formula, space group, functional, remark, electron effective mass m* [m0]
Al₂As₂Ga₂SeSn, "C2, monoclinic", r2SCAN meta-GGA, -, 0.10
CdMgO₃Zn, "Cm, monoclinic", mTASK, -, 0.30
S₂SeY₂, "Immm, orthorhombic", TASK, -, 0.54
LiS₃V, "Cm, monoclinic", r²SCAN+D3(BJ)-ATM, -, 1.55
BaCaSSe₃Sr₂, "Pm, monoclinic", r2SCAN meta-GGA, doubtful, 0.41
BaBr₂Ca₂I₄, "C2, monoclinic", DFT (PBEsol), doubtful, 0.74
Ba₂FeLuO₆, "Fm3̄m, cubic", r2SCAN meta-GGA, not the ground state, 0.96
Al₆AsP₅, "C222, orthorhombic", LAK, -, 0.34
I₆InPbSc, "P312, trigonal", DFT-LDA, -, 1.98
BaO₆ScSrTa, "Cm, monoclinic", HLE16, doubtful, 0.82
KLaO₄RbY, "P2/m, monoclinic", DFT-LDA, -, 0.64
Cs₂HgSe₄Sn, "I4̄, tetragonal", DFT (PBEsol), -, 0.28
Al₅As₂P₃, "Imm2, orthorhombic", MVS, doubtful, 0.32
Mg2Zn5S7, R3m, r2SCAN meta-GGA, -, 0.22
NaTlS5, Cm, r2SCAN meta-GGA, -, 0.67
AtClH₈N₂, "F4̄3m, cubic", DFT (PBEsol), -, 0.29
Pt₂S₂Se₄Zr, "C2/m, monoclinic", BEEF-vdW, -, 0.90
BrClIRh, "C2, monoclinic", optB88-vdW, -, 1.14
AlCuIn₄Te₈, "P4̄2m, tetragonal", r2SCAN meta-GGA, doubtful, 0.13
F₆GeLiNa, "P312, trigonal", DFT (PBEsol), -, 0.72
AlGa₂In₂P₅, "Imm2, orthorhombic", r²SCAN-L, -, 0.13
HfO₈SrV₂, "C2/m, monoclinic", r2SCAN meta-GGA, -, 1.19
AlO₂PS₂, "P1, triclinic", MS2, -, 0.83
K2Mg2PAs, P4mm, r2SCAN meta-GGA, -, 0.20
Cu₂MgO₂Se₂Sr₂, "I4/mmm, tetragonal", r2SCAN meta-GGA, -, 0.23
Mg₈SeTe₇, "P3m1, trigonal", r2SCAN meta-GGA, -, 0.29
AlCGa₃O₄, "Cc, monoclinic", DFT (PBEsol), -, 0.30
Ba2AgO2F, R-3m, r²SCAN+rVV10, -, 1.02
MgMn₂O₈, "P3̄m1, trigonal", rVV10, doubtful, 3.14
In3GaTeSeS2, Pm, optB88-vdW, doubtful, 0.23
Na2CuAsS4, I-42m, r2SCAN meta-GGA, -, 0.53
PRhZr, "F4̄3m, cubic", MS0, -, 0.40